DFT results

Formula  Case  Method  Remark  Result
Si(100)(2×1) with two F atoms per dimer (one on each Si)  etch step (*Si)SiF3 + H2O(g) → *SiH + SiF3(OH)(g) (H2O breaking the last Si-Si back bond; once the site has reacted with 2 F2), periodic slab with a lateral area of 1.18 nm²  RPBE//r2SCAN+rVV10  r2SCAN+rVV10 missed its lab check on barriers; a higher saddle may lie on the way; may include the relief of strain in an etched pit; the saddle covers only a later part of the step; the saddle covers only part of the step  backward activation energy Ea,b (adsorbed products as reference) 1.96 eV
α-cristobalite SiO2(101) with 4.9 F per nm²  etch step (*O)2SiF2 + ClF3(g) → (*O)SiF3 + *OClF2 (ClF3 breaking the Si-O back bond; once the site has reacted with 1 HF), 1.63 nm² cell  RPBE//r2SCAN+rVV10  r2SCAN+rVV10 missed its lab check on barriers; a lower path may exist; other bonds change too  ΔE‡_rev 0.85 eV